Calculated properties

| Formula | Space group | Case | Functional | Remark | Result |
|---|---|---|---|---|---|
| orthorhombic Zr2SrBaO6 | #63 | -1.6% (001) biaxial strain | mBJ | doubtful | harmonic mean of the directional hole effective masses 2.342 m_e |
| orthorhombic ordered Hf0.25Ti0.75O2 | #65 | -0.75% (010) biaxial strain | PBE | - | harmonic mean of the directional hole effective masses 2.552 m_e; strain energy per atom 2.324 meV per atom; mean in-plane normal stress in the tension-positive convention -4.534 GPa |